formula & space group & case & theory & remark & result & observed \\
\hline
tetragonal AgIn$_2$Sn$_2$ & #107 & -2.25% biaxial strain in the (001) plane, other dimensions held & r²SCAN & doubtful: this method may have relaxed the cell to another structure than the given one & density of states within about 0.2 eV of the Fermi level 0.416 states/eV per atom; energy relative to the unstrained cell 8.825 meV/atom; mean in-plane stress, positive in tension -2.579 GPa & - \\
purple plague (AuAl2) & Fm-3m & - & SevenNet-0 (machine-learned potential) & - & energy of formation -0.4 eV/atom & formation enthalpy = -30.2 kcal/mol (298 K) \\